Simulation summary

Calculations on a neutral Zr vacancy (site 2 of 3) in Hf3Zr3Ti2N8 (Cm) (48-atom cell, from the pure elements) with PET-OMat-S (machine-learned potential) yield a formation energy E_f of 2.53 eV.
Calculations on a neutral missing Ti atom in YTi2Al4 (#139) (supercell size: 28 atoms, reference: pure elements) with r2SCAN+rVV10 yield a formation energy E_f of 2.64 eV.
Calculations on a neutral missing vanadium atom in TiVO4 (#30) (supercell size: 24 atoms, reference: pure elements) with DFT (PBEsol) yield a formation energy E_f of 6.70 eV.
Calculations on a neutral missing Pd atom in Sc3PdAg2 (#123) (supercell size: 24 atoms, reference: pure elements) with revTPSS (remark: doubtful: it includes the strain energy of another functional's geometry) yield a formation energy E_f of 2.53 eV.
With r2SCAN+rVV10, we obtain for a neutral Re-on-W antisite in W2MoReS8 (Imm2) (24-atom cell, from the pure elements) (remark: doubtful: the cells may differ in a second way, such as a distortion that only some of them made, so their differences needn't come from the stated change) a formation energy E_f of 1.69 eV.
With vdW-DF2, we obtain for a neutral Mo antisite on the vanadium site in V2MoFe (#123) (supercell size: 32 atoms, reference: pure elements) (remark: doubtful: it includes the strain energy of another functional's geometry) a formation energy E_f of 1.04 eV.
With HSE06 hybrid DFT, we obtain for a neutral missing Rh atom in RuRhAl12 (#38) (supercell size: 56 atoms, reference: pure elements) (remark: doubtful: it includes the strain energy of another functional's geometry) a formation energy E_f of 4.26 eV.
With DFT (PBEsol), we obtain for a neutral Ni-on-Sb antisite (site 2 of 3) in La2NiCdSb4 (P-4m2) (32-atom cell, from the pure elements) a formation energy E_f of 1.64 eV.
Calculations on a neutral La vacancy in SrCa2LaRu (P4/mmm) (30-atom cell, from the pure elements) with r2SCAN+SOC (remark: doubtful: it includes the strain energy of another functional's geometry) yield a formation energy E_f of 2.31 eV.
With DFT (PBEsol), we obtain for a neutral Ni interstitial in TlNiGaF6 (P312) (27-atom cell, from the pure elements) a formation energy E_f of 3.06 eV.
With r2SCAN+rVV10, we obtain for a neutral missing Nb atom (next to 12 Co, 1 Nb and 3 Ta) in TaNb2WCo8 (#156) (supercell size: 36 atoms, reference: pure elements) (remark: doubtful: the cells may be in different spin or electronic states, so their differences needn't come from the stated change) a formation energy E_f of -0.47 eV.
With PET-MAD-S 1.6 (machine-learned potential), we obtain for a neutral missing Al atom in BaLaAl2Ge2 (#164) (supercell size: 54 atoms, reference: pure elements) a formation energy E_f of 0.70 eV.
With PET-OMat-S (machine-learned potential), we obtain for a neutral missing Ba atom in Na3Ba3PBi2 (#157) (supercell size: 27 atoms, reference: pure elements) a formation energy E_f of 2.86 eV.
Calculations on a neutral La vacancy in SrMgLaIn (F-43m) (32-atom cell, from the pure elements) with r2SCAN meta-GGA (remark: doubtful) yield a formation energy E_f of 1.53 eV.
Calculations on a neutral missing Al atom (8-fold site) in Co2AgAl3 (#123) (supercell size: 24 atoms, reference: pure elements) with r2SCAN meta-GGA yield a formation energy E_f of 3.22 eV.
With rev-vdW-DF2, we obtain for a neutral W vacancy in TiNbWN3 (P-6) (36-atom cell, from the pure elements) (remark: doubtful: it includes the strain energy of another functional's geometry) a formation energy E_f of 2.70 eV.
Calculations on neutral Ar at an interstitial site in YRhAu2 (#123) (supercell size: 32 atoms, reference: pure elements) with HSE06 hybrid DFT (remark: doubtful: it includes the strain energy of another functional's geometry) yield a formation energy E_f of 7.37 eV.
Calculations on a neutral missing Ta atom in Ti8Ta2C5 (#2) (supercell size: 30 atoms, reference: pure elements) with HSE06 hybrid DFT (remark: doubtful: it includes the strain energy of another functional's geometry) yield a formation energy E_f of 4.20 eV.
Calculations on a neutral missing Se atom (site 3 of 3) in WMo3Se6Te2 (#187) (supercell size: 36 atoms, reference: pure elements) with rVV10 yield a formation energy E_f of 2.99 eV.
Calculations on neutral interstitial C in trinickel carbide (#182) (24-atom supercell, Ni-rich conditions) with HSE06 hybrid DFT (remark: doubtful: it includes the strain energy of another functional's geometry) yield a formation energy E_f of 0.10 eV.
Calculations on neutral N at an interstitial site in Ca5Y3S8 (#166) (supercell size: 32 atoms, reference: pure elements) with DFT (PBEsol) (remark: doubtful) yield a formation energy E_f of 1.10 eV.
With PET-OMat-S (machine-learned potential), we obtain for a neutral Mo antisite on the Ta site (site 2 of 2) in ZrTa2MoS8 (#25) (supercell size: 24 atoms, reference: pure elements) (remark: doubtful: it includes the strain energy of another functional's geometry) a formation energy E_f of 0.67 eV.
Calculations on a neutral missing Zn atom (site 2 of 2) in Sc2Zn3Si (#69) (supercell size: 36 atoms, reference: pure elements) with DFT (PBEsol) yield a formation energy E_f of 1.47 eV.
Calculations on a neutral O interstitial in MgLaSn (I4/mmm) (30-atom cell, from the pure elements) with HSE06 hybrid DFT (remark: doubtful: it includes the strain energy of another functional's geometry) yield a formation energy E_f of -4.61 eV.